Calculated properties

Crystal & Symmetry & Case & Method & Remark & Result \\
\hline
normal spinel MgAl2O4 & - & point defect Au_{i}, with the pure elements as reservoirs & HSE06 & a lower state may be missing; not checked against measurements & formation energy with Fermi level in mid gap 7.74 eV; most stable charge with Fermi level in mid gap 1 e; formation energy with Fermi level at valence band top (charge +4) 0.67 eV; formation energy with Fermi level at valence band top (charge +3) 1.27 eV; formation energy with Fermi level at valence band top (charge +2) 2.53 eV; formation energy with Fermi level at valence band top (charge +1) 4.15 eV \\
ordered Mg0.75Cd0.25Te & P-43m & point defect Na_{Mg}, an ordered alloy, with the pure elements as reservoirs & r2SCAN+rVV10 with HSE06 band edges & not checked against measurements & formation energy with Fermi level in mid gap 0.88 eV; most stable charge with Fermi level in mid gap -1 e \\